crystal, system, functional, remark, "binding energy, positive = bound, referenced to 2 separate H interstitial atoms 4.1 Å into the amorphous Al2O3, at E_F = E_C(a-InGa3Zn2O8) [eV]"
O vacancy with 2 added H atoms near the amorphous Al2O3/amorphous InGa3Zn2O8 interface, 1.2 Å into the amorphous Al2O3 from interface 1, HSE, one site in one model; a nearby site is lower; a lower state of another sort isn't counted; includes a wider rearrangement of the stack; a lower structure may be missing; not checked against measurements, 0.39